DFT results

| formula | symmetry | theory | mixing enthalpy with respect to Pmc21 SrCa3Ge2 and Pmc21 SrCa3Si2 [meV per atom] |
|---|---|---|---|
| monoclinic Ca3GeSiSr | Pm | PBEsol | 0.084 |